DFT results

r2SCAN with HSE06 band edges run on lithium triniobate [Cmcm, No. 63], Ti at the Nb position (Ti_Nb), site 4c at 0 0.26 0.25 finished: unpaired electron count at charge +2 = 1, unpaired electron count at charge +1 = 0.00, unpaired electron count at charge -1 = 0.00
r2SCAN with HSE06 band edges run on BaV8O21 [P-1], W on V's site, site 2i at 0.46 0.18 0.08 (remark: further charges may be stable) finished: unpaired electron count at charge +1 = 0.00, unpaired electron count at charge 0 = 1
r2SCAN with HSE06 band edges run on dizinc stannate [Cmmm, No. 65], Zn antisite on the Sn site (Zn_Sn) (remark: further charges may be stable) finished: unpaired electron count at charge 0 = 2, unpaired electron count at charge -1 = 1, unpaired electron count at charge -2 = 0.00
r2SCAN+rVV10 with HSE06 band edges run on trigonal Se [P3121], As on Se's site finished: unpaired electron count at charge 0 = 1, unpaired electron count at charge -1 = 0.00
r2SCAN with HSE06 band edges run on IGZO [R3m, No. 160], Cr at the Zn position (Cr_Zn) (remark: further charges may be stable) finished: unpaired electron count at charge +4 = 0.00, unpaired electron count at charge +3 = 1, unpaired electron count at charge +2 = 2, unpaired electron count at charge +1 = 3
r2SCAN with HSE06 band edges run on monoclinic Sr2CaWO6, missing Sr atom (v_Sr) finished: unpaired electron count at charge +2 = 2, unpaired electron count at charge +1 = 1, unpaired electron count at charge 0 = 0.00, unpaired electron count at charge -1 = 1, unpaired electron count at charge -2 = 0.00
r2SCAN with HSE06 band edges run on lutetium sesquioxide [Ia-3, No. 206], Zr at the Lu position (Zr_Lu), site 8a at 0 0 0 (remark: further charges may be stable) finished: unpaired electron count at charge +1 = 0.00, unpaired electron count at charge 0 = 1
r2SCAN+rVV10 with HSE06 band edges run on indium monoarsenide, interstitial Cr atom (Cr_i) (remark: further charges may be stable) finished: unpaired electron count at charge +2 = 4, unpaired electron count at charge +1 = 5
r2SCAN+rVV10 with HSE06 band edges run on WMoS4 [P-6m2], S on W's site finished: unpaired electron count at charge 0 = 0.00, unpaired electron count at charge -1 = 1
r2SCAN with HSE06 band edges run on Zn4SeS3 [P-43m], Se vacancy finished: unpaired electron count at charge +2 = 0.00, unpaired electron count at charge 0 = 0.00, unpaired electron count at charge -1 = 1, unpaired electron count at charge -2 = 0.00
r2SCAN+rVV10 with HSE06 band edges run on silicon(IV) selenide [P21/c, No. 14], As at the Si position (As_Si), site 4e at 0.34 0.15 0.72 finished: unpaired electron count at charge +1 = 0.00, unpaired electron count at charge 0 = 1, unpaired electron count at charge -1 = 0.00
r2SCAN with HSE06 band edges run on barium fluorozirconate [Cmme, No. 67], Zr self-interstitial (Zr_i) (remark: further charges may be stable) finished: unpaired electron count at charge +4 = 0.00, unpaired electron count at charge +3 = 1, unpaired electron count at charge +2 = 0.00, unpaired electron count at charge +1 = 1, unpaired electron count at charge 0 = 0.00